The band of the scissor of NH2 bonded to Si (4 modes per cell) at the reacting site before the step N-H* + HfCl4 → N-HfCl3* + HCl on silicon (100)-(2×1) surface with one NH2 group and one hydrogen atom per dimer and the groups lined up on one side of the row (simulation cell of 1.2 nm²) was studied in PBEsol, where its harmonic wavenumber (intensity-weighted mean) equals 1501 cm-1.